DFT results

Compound, Space group, System, Theory, Result
Pd4Cu3Al2, "P-3m1, No. 164", (01-11) facet, DFT-r2SCAN, E_surf 1.75 J/m²
berthierite (FeSb2S4), -, -, "r²SCAN, with HSE06's ε∞", ω_max(Γ) with LO–TO splitting 354 cm^-1; static birefringence 3.78
Ni3InN, "Pm-3m, No. 221", -, DFT-r2SCAN, "phonon-limited resistivity at 300 K along the most conductive direction (r2SCAN, with any spin-orbit correction) 25.55 uOhm cm"
SnSeS, P21/c, -, Boltzmann equation in r²SCAN+rVV10, "coherence fraction κ_C/(κ_P + κ_C) at 300 K from r2SCAN BTE calculations 4.96 %; r2SCAN Boltzmann-transport lattice thermal conductivity anisotropy (highest/lowest direction) at 300 K 2.31; worst-direction phonon thermal conductivity k_ph at 300 K (Boltzmann transport, r2SCAN) 0.78 W/m-K; mean relative phonon linewidth at 300 K (BTE, r2SCAN) 1.79 %; average lattice thermal conductivity at 300 K (r2SCAN+rVV10) 1.24 W/m-K"